First-principles data

At the r2SCAN level, an O atom (bonded to 2 In and 1 Zn; to 3 In and 1 Zn without the defect; 3.01 Å from the defect) at an O vacancy (charge 0; the missing O was bonded to 3 In; nearest metals In at 1.3 Å, In at 1.7 Å, In at 3.4 Å, Zn at 3.5 Å and In at 3.5 Å) in a-InZnO (In:Zn = 2:1) (remark: not checked against measurements; a learned potential made the glass; the structure isn't a minimum in HSE06; it may ionize in a larger cell; includes a lasting rearrangement of the glass; with the core hole its sign may differ) shows an O 1s binding energy shift without final-state effects, relative to the O average in the defect-free film of -0.11 eV and an O 1s binding energy shift without final-state effects, relative to the same atom in the absence of the defect of -0.30 eV.

According to LDA, the polar Pca2₁ phase of ZrO2 with 6.25 cat.% Sn ((001) film at 0% biaxial strain, one quasi-random Zr30Sn2O64 cell, single domain, axis 1 the long one and 3 along the polarization as counted from fluorite) (remark: not checked against measurements) has a stiffness tensor element c11 of 379 GPa, a stiffness tensor element c22 of 388 GPa, a stiffness tensor element c33 of 369 GPa, a stiffness tensor element c23 of 129 GPa, a stiffness tensor element c13 of 115 GPa and a stiffness tensor element c12 of 155 GPa.

According to DD-PBE0 on HSE06 geometries, In on Sn's site next to In on Sn's site in rutile SnO2 in P42/mnm (charge 0, spin 1, about Cs symmetry) has a spin population summed over all In atoms of -0.01 electrons, a spin population summed over all O atoms of 2.04 electrons and a spin population summed over all Sn atoms of -0.02 electrons.

According to rev-vdW-DF2, the reaction Ni(iPr-dad)2* → Ni(iPr-dad)* + iPr-dad* on Ni/Si-terminated NiSi(111) precovered with 7.8 Ni per nm² (1.54 nm² cell, iPr-dad: 1,4-diisopropyl-1,4-diazabutadiene) (remark: this method missed its lab check on clean surfaces' barriers; the clean surface's value is doubtful; DFT didn't follow the whole path; it binds differently on the clean surface) has a TS energy shift, covered minus clean surface, gas-referenced of -0.26 eV.